monoclinic ZnMg₅O₆ in C2/m
functional: MACE-MPA-0+D3(BJ) (machine-learned potential)
volume: 9.4 Å³/atom

monoclinic Cr₂Ti₃N₅ in C2/m
functional: DFT-PBEsol
volume: 8.9 Å³/atom

orthorhombic InGaSc₃N₅ in Fmm2
functional: PET-OMat-S+D3(BJ) (machine-learned potential)
volume: 11.3 Å³/atom

Ca2GaTaO6 in I4/m
functional: DFT-PBEsol
volume: 11.5 Å³/atom